Computed values

formula & space group & case & method & remark & result \\
\hline
Zn$_{2}$CdMgSe$_{4}$ & P3m1, #156 & Cd$_{\mathrm{Mg}}$ (q = 0), 32-atom cell & DFT (LDA) & - & calculated widest gap near the Fermi level 0.744 eV; calculated gap between filled and empty levels 0.744 eV \\
PbSr$_{4}$O$_{5}$ & I4, #79 & Sn$_{\mathrm{Pb}}$, 1 in 4 & DFT-HSE06 & - & calculated widest gap near the Fermi level 3.384 eV; calculated gap between filled and empty levels 3.384 eV \\
ScGaN2 & C2/m & - & DFT-r2SCAN & - & calculated widest gap near the Fermi level 1.601 eV; calculated gap between filled and empty levels 1.601 eV \\
Al$_{2}$GaAsSb$_{2}$ & Cm, #8 & Sb$_{\mathrm{Al}}$ (q = 0) (next to 1 As and 3 Sb), 36-atom cell & DFT-HSE06 & - & calculated widest gap near the Fermi level 0.476 eV; calculated gap between filled and empty levels 0.243 eV \\
La$_{2}$Cl$_{5}$At & Pm, #6 & V$_{\mathrm{At}}$ (q = 0), 32-atom cell & DFT-HSE06 & doubtful: this method may have relaxed the cell to another structure than the given one & calculated widest gap near the Fermi level 2.674 eV; calculated gap between filled and empty levels 1.026 eV \\
CoLiCs$_{2}$C$_{6}$N$_{6}$ & Fm$\bar{3}$m, #225 & - & DFT-HSE06 & - & calculated widest gap near the Fermi level 6.752 eV; calculated gap between filled and empty levels 6.752 eV \\
Y2MnS4 & I41/amd & - & DD-r2SCANH & - & calculated widest gap near the Fermi level 2.441 eV; calculated gap between filled and empty levels 2.441 eV; largest spin moment on one atom 4.528 μB \\
alpha-dipotassium tetrabromozincate & - & neutral point defect V$_\text{K}$ (site 1 of 2), 28-atom cell & DFT-r2SCAN & - & calculated widest gap near the Fermi level 4.469 eV; calculated gap between filled and empty levels 0.000 eV \\
SnGe$_{2}$Si$_{13}$ & Cm, #8 & Ge$_{\mathrm{Si}}$ (q = 0) (site 3 of 9), 32-atom cell & PBE0-1/3 & - & calculated widest gap near the Fermi level 1.827 eV; calculated gap between filled and empty levels 1.827 eV \\
Si$_{2}$GeSn & P$\bar{4}$m2, #115 & - & optPBE-vdW & - & calculated widest gap near the Fermi level 0.208 eV; calculated gap between filled and empty levels 0.208 eV \\
RbNaS & P4/nmm & - & DFT-HSE06 & - & calculated widest gap near the Fermi level 3.409 eV; calculated gap between filled and empty levels 3.409 eV \\
Hg$_{3}$As$_{2}$Cl$_{2}$ & P$\bar{1}$, #2 & P$_{\mathrm{As}}$, 1 in 10 & HSE06+D3(BJ) & - & calculated widest gap near the Fermi level 1.191 eV; calculated gap between filled and empty levels 1.191 eV \\
Al$_{6}$InSb$_{7}$ & R3m, #160 & - & DD-PBE0 & - & calculated widest gap near the Fermi level 1.230 eV; calculated gap between filled and empty levels 1.230 eV \\
Sn$_{2}$Ge$_{5}$Se$_{2}$Te$_{5}$ & Cm, #8 & - & DFT-HSE06 & - & calculated widest gap near the Fermi level 0.718 eV; calculated gap between filled and empty levels 0.718 eV \\
Cd5S2Se3 & C2 & neutral O interstitial, 40-atom cell & DD-RSH-CAM & - & calculated widest gap near the Fermi level 2.026 eV; calculated gap between filled and empty levels 2.026 eV \\
KGaPH & P3m1 & - & HLE17 & - & calculated widest gap near the Fermi level 2.268 eV; calculated gap between filled and empty levels 2.268 eV \\